Calculated properties

Task: estimate the r2SCAN meta-GGA result for Mg₂HfTa₆O₁₁(101̄0) surface (P3̄m1, No. 164) (remark: may be polar).
Answer: surface formation energy 1.66 J m⁻²

Q: What does r2SCAN meta-GGA give for a (114) slab of YNi₂B₂C (yttrium nickel borocarbide) (I4/mmm, No. 139) (spin-restricted)?
A: The surface formation energy is 1.99 J m⁻².